{"compound": "Zn0.267Hf0.733Rh", "space_group": "Pm-3m, #221", "system": "randomly mixed alloy", "method": "DFT-r2SCAN", "remark": "The cell didn't keep the structure that is given, since it was strained by 7%, so its values are those of a distorted form", "average Hf–Rh bond length [Å]": 2.77, "average Zn–Rh bond length [Å]": 2.77}